## (100) Fe3Pt surface [I4/mmm, #139], t_film = 9.1 Å
HSE results
remark: doubtful: the run may have ended in a false, metastable or unconverged electronic or spin state
net magnetic moment μ: 2.46 μB/atom

## Mn2S8TiV [P-1, #2]
r2SCAN+rVV10 results
net magnetic moment μ: 0.58 μB/atom

## Fe3Ge [Pm-3m, #221]
PBEsol+SOC results
net magnetic moment μ: 1.62 μB/atom
lab value: saturation moment per atom 1.65 μB (cubic L1_2 (ε1), 0 K)

## (101) Ni4Rh5 surface [I4/mmm, #139], t_film = 13.2 Å
HSE results
net magnetic moment μ: 1.09 μB/atom